formula; system; functional; remark; common logarithm of an upper bound on the high-pressure-limit rate constant in s⁻¹ at 200 °C; common logarithm of an upper bound on the high-pressure-limit rate constant in s⁻¹ at 300 °C; common logarithm of an upper bound on the high-pressure-limit rate constant in s⁻¹ at 400 °C
gas-phase reaction Ti(NH2)3(NMe2) → Ti(NH2)3 + NMe2; -; a collision-limit estimate on PBE0-D3(BJ); not checked against measurements; -13.5; -7.8; -3.8
gas-phase reaction SbCl2(SH) → SbCl2 + SH; -; a collision-limit estimate on ωB97M-V//PBE0-D3(BJ); not checked against measurements; -10.2; -5.4; -2.0
the gas-phase reaction TaCl2(NMe2)3 → TaCl(NMe2)3 + Cl; -; a collision-limit estimate on PBE0-D3(BJ); not checked against measurements; -26.7; -19.1; -13.7
gas-phase reaction [Ca(NMe2)2]2 → 2 Ca(NMe2)2; -; a collision-limit estimate on ωB97M(2)//PBE0-D3(BJ); not checked against measurements; -11.4; -6.1; -2.4
the gas-phase reaction Hf(OMe)3(OEt) → Hf(OMe)2(OEt) + OMe; -; a collision-limit estimate on PBE0-D3(BJ); not checked against measurements; -31.2; -22.2; -15.9
the gas-phase reaction AlH2Ph → AlH2 + Ph; -; a collision-limit estimate on PBE0-D3(BJ); not checked against measurements; -22.7; -15.6; -10.6
gas-phase reaction MoCl5(OEt) → MoCl5 + OEt; -; a collision-limit estimate on CCSD(T)//PBE0-D3(BJ); not checked against measurements; -2.2; 1.7; 4.4
gas-phase reaction Al(hmds)3 → Al(hmds)2 + hmds; hmds: bis(trimethylsilyl)amido; a collision-limit estimate on ωB97M-V//PBE0-D3(BJ); not checked against measurements; -29.8; -20.4; -13.8